Calculated properties

(CH$_{3}$)$_{3}$CNH$_{2}$* → CH$_{3}$C(CH$_{2}$)(CH$_{3}$)NH$_{2}$* + H* on Ir(111) precovered with 11.6 F/nm², 1.03 nm² of surface per periodic cell
functional: harmonic transition-state theory on optB88-vdW//rev-vdW-DF2
remark: the same calculation in rev-vdW-DF2 missed its lab check on clean surfaces' barriers; may be too fast, as any rise to the separated fragments isn't counted
log10 of the forward rate constant in s⁻¹ at 200 °C: 7.7
log10 of the forward rate constant in s⁻¹ at 300 °C: 8.6
log10 of the forward rate constant in s⁻¹ at 400 °C: 9.2

Pt_5 cluster on the clean ZrN(100) surface, lowest-energy structure found, unreacted with the surface
functional: RPBE
remark: the same calculation in r2SCAN+rVV10 missed its lab check; a larger cell may hold a lower, longer shape
energy per atom to break the cluster up completely into isolated adatoms on the surface: 0.27 eV
E$_{form}$ per atom (vs. bulk metal): 0.18 eV
per-atom atomization energy of the supported cluster, to free atoms and the bare surface: 4.65 eV
dissociation energy into adsorbed 3-atom and 2-atom clusters: 0.68 eV